Crystal & System & Theory & Remark & Result \\
\hline
amorphous SiO2 with 4.1 OH per nm² & band of the Si-O stretch of O bonded to Mo and Si (mixed with the symmetric Mo-O stretch of O bonded to Mo and Si; the higher in wavenumber of 2 such; one mode per cell) at the reacting site before the step O-H* + (O)2MoCl3* → (O)3MoCl2* + HCl (earlier: MoCl5 binds at O-H and loses Cl as HCl, then the grafted group loses Cl as HCl to another O-H), 1.5 nm² cell & r²SCAN+rVV10 & one small patch, and a learned potential made the glass; noisy force constants & Cartesian force constant of the bonded pair projected onto the bond axis 18.3 eV/Å²; relative contribution of the named vibration to the band 64 % \\
amorphous InGaZnO4 with 6.9 OH per nm² & band of the Ga-O stretch of OH bonded to Ga (the lower in wavenumber of 2 such; one mode per cell) at the reacting site after the step O-H* + O-AlMe2* → (O)2AlMe* + CH4 (earlier: AlMe3 monomer binds at O-H and loses Me as CH4), 1.2 nm² cell & r²SCAN+rVV10 & one small patch, and a learned potential made the glass; noisy force constants; the product may have lower forms & Cartesian force constant of the bonded pair projected onto the bond axis 16.8 eV/Å² \\